When an O atom (bonded to 1 Ga and 2 Zn; 2.39 Å from the defect) at an O vacancy (charge 0; the missing O was bonded to 2 Ga and 2 Zn; nearest metals Ga at 1.4 Å, Zn at 1.6 Å, Zn at 2.3 Å, Ga at 2.4 Å and Zn at 3.5 Å) in amorphous InGaZnO4 is calculated with r2SCAN (remark: not checked against measurements; a learned potential made the glass; with the core hole its sign may differ), the O 1s XPS binding energy shift (initial-state approximation) referenced to the mean of all O sites in the defect-free film is -0.07 eV and the change in the atom's initial-state O 1s binding energy on introducing the defect is -0.45 eV.